We ran r²SCAN+rVV10 on an isolated Cu adatom at an Sn-alloyed B-type step edge on Cu(111) (Sn in alternate edge sites) (remark: the adatom is metastable, as it's lower once it enters or rearranges the surface; the added element's arrangement is assumed) and found that its distance to the nearest Cu atom (at the step's foot) is 2.38 Å, its Bader charge (at the step's foot) is 0.01 e and its magnitude of its Hirshfeld spin moment (at the step's foot) is 0.00 μB.